{"formula": "a-InGaZnO (In:Ga:Zn = 10:1:1)", "case": "O atom (bonded to 4 In; to 3 In without the defect; 3.52 Å from the defect) at an O vacancy (charge 0; the missing O was bonded to 3 In; nearest metals In at 1.7 Å, In at 2.1 Å, In at 2.1 Å, In at 3.1 Å and In at 3.6 Å)", "xc": "r2SCAN", "remark": "not checked against measurements; a learned potential made the glass; with the core hole its sign may differ", "initial-state O 1s core-level shift (CLS) from the mean O binding energy in the defect-free film [eV]": 0.14, "initial-state oxygen 1s core-electron binding energy minus that of the same atom without the defect [eV]": 0.15}